Computed values

A 2D sheet of Ge2 Se1 Te1 (-1% in-plane uniaxial strain perpendicular to the shortest lattice vector) was studied in r2SCAN+rVV10, where its valence band maximum below the vacuum level equals 4.33 eV.
the palladium selenide Pd₄Se (P4̄2₁c) (constrained to the Pd₄S lattice) was studied in PBEsol, where its mean density of states in a window of roughly ±0.2 eV centred on EF equals 0.404 states/eV per atom.
Within PBEsol, intermetallic LaNi₄Cu (P6̄m2) (uniaxial strain ε = +0.5% along [0001]) is found to have a ⟨ε⊥⟩ of -0.153 %.
S2 Se1 Zn3 (P3m1) was studied in HSE06@PBE, where its theoretical minimum direct energy gap equals 2.555 eV.
Within GLLB-SC, the barium yttrium tantalum fluoride Ba₂YTaF₁₂ (C222) (uniaxial strain ε = -2% along [010]) is found to have a theoretical minimum direct energy gap of 8.331 eV.
Within WC, rock-salt magnesium sulfide (Fm3̄m) (+1% equibiaxial strain in (001)) is found to have a theoretical minimum direct energy gap of 3.578 eV.
the sodium molybdenum oxide NaMoO₂ (R3̄m) was studied in PBEsol, where its a equals 2.826 angstrom, its unit-cell parameter c equals 17.74 angstrom, its density ρ equals 6.127 g/cm³, its ⟨dNN⟩ equals 2.163 angstrom, its minimum first-shell distance around O equals 2.122 angstrom and its longest O–neighbour distance in the first coordination sphere equals 2.286 angstrom. Measurements on it find a = 2.92, c = 17.12 Å (α-NaFeO2 type).
Within PBEsol, NaBiZr2O6 (R3) (-1% biaxial strain in the (10-10) plane) is found to have an E_strain of 1.693 meV per atom and an average in-plane normal stress (+ tensile, − compressive) of -2.033 GPa.
fcc aluminum was studied in AM05, where its mean density of states in a window of roughly ±0.2 eV centred on EF equals 0.378 states/eV per atom and its mean magnitude of the group velocity on the Fermi surface equals 14.78 10⁵ m/s.
Within PBEsol, the hafnium niobium chromium nitride Hf₂Nb₂CrN₅ (R3m) (-1.5% equibiaxial strain in (0001)) is found to have a mean density of states in a window of roughly ±0.2 eV centred on EF of 0.319 states/eV per atom, a largest on-site spin moment of 2.122 Bohr magnetons, an E_strain of 7.447 meV per atom and an average in-plane normal stress (+ tensile, − compressive) of -7.713 GPa.
Hf2 S2 Se6 Ti1 Zr1 (Cm) (-1.5% equibiaxial strain in (100)) was studied in r2SCAN+D3(BJ), where its longest Hf–neighbour distance in the first coordination sphere equals 2.648 angstrom and its εzz (z normal to the (100) plane) equals 0.683 %.
Within r²SCAN, SnSi7 (P3m1) (+1.2% uniaxial strain along [0001]) is found to have an a of 3.916 angstrom, a unit-cell parameter c of 13.20 angstrom, a density ρ of 2.988 g/cm³, a ⟨dNN⟩ of 2.400 angstrom, a minimum first-shell distance around Si of 2.367 angstrom and a longest Si–neighbour distance in the first coordination sphere of 2.620 angstrom.
Within MACE-MPA-0+D3(BJ) (machine-learned potential), chalcopyrite CuInSe2 (I-42d) (-2% uniaxial strain along [001]) is found to have a lowest zone-center optical phonon frequency (negative if imaginary) of 51.69 cm-1.
Within PBEsol, Cd2 S3 Se1 Zn2 (P3m1) (+3% equibiaxial strain in (0001)) is found to have a mean atomic volume of 23.5 Å^3/atom.
Within r²SCAN, C4 Si1 (R3m) is found to have a theoretical band gap of 1.04 eV.
TiWO5 (Pmm2) (+1.6% uniaxial strain along [010]) was studied in PBE, where its mean atomic volume equals 13.6 Å^3/atom.